Computed values

compound; symmetry; method; states at the Fermi level [per eV per atom]
Ta4NbCr; P4/mmm; r2SCAN; 1.08
RhGeRuO6; P42nm; r2SCAN; 0.18
Sr5In2Ge; I4/mcm; r2SCAN; 0.72
Ta2Te; C2/m; r2SCAN; 0.42
Zr4NbAl3; I4/mcm; r2SCAN; 0.62
Sr2Ag5Ga4; Fmmm; r2SCAN; 0.38
LaPd6Al12; R-3m; r2SCAN; 0.32
CaLa3Ni; C2/m; r2SCAN; 0.86
Ca3IrZn3; C2/m; r2SCAN; 0.54
Ca3Ir4Ge4; I-43m; r2SCAN; 0.59
V3NiP2; Pm; r2SCAN; 0.64
Ag4ZnAl2; R-3m; r2SCAN; 0.26